With rev-vdW-DF2, we obtain for O out-diffusion at the Ru(10-11) surface (1.5 O atoms/nm², from its most stable site 2.15 to 4.3 Å deep to that up to 2.15 Å deep) (remark: this method missed its lab check) an overall barrier (without zero-point energy) of 1.35 eV, a zero-point correction to the barrier of -0.04 eV and a rate prefactor (300 °C) of 9.4e+12 s⁻¹. With HSE06-D3(BJ)//r2SCAN+rVV10, we obtain for the etch step (*NH)SiF2(CH3) + HF(g) + NH3(g) → *NH2 + NH3(g) + SiF3(CH3)(g) (HF breaking the last Si-N back bond, with NH3 as the proton's relay) on (101) surface of α-cristobalite SiO₂ with a single-silanol density of 4.9 nm⁻² (1.63 nm² cell) (remark: r2SCAN+rVV10 missed its lab check on barriers; a better way to the gas may need less; a lower path may exist; a proton is already shared or passed in the adsorbed state) an overall barrier (largest rise from any state to a later one, desorption included) of 1.32 eV. With rev-vdW-DF2//r2SCAN+rVV10, we obtain for the ligand transfer F* + BCl3 → Cl* + BFCl2, which hands Cl to a top Zn atom (originally bonded to 4 F and 1 O; already with 1 Cl in place of as many F) on fluorinated wurtzite ZnO(10-10), with 11.9 F per nm² (1.34 nm² cell) (remark: r2SCAN+rVV10 missed its lab check on barriers; a barrierless path may exist; a more strongly bound state lies off this path; the saddle covers only part of the step; the surface is metastable, as it has a lower form) an overall barrier (largest rise from any state to a later one, desorption included) of 0.28 eV.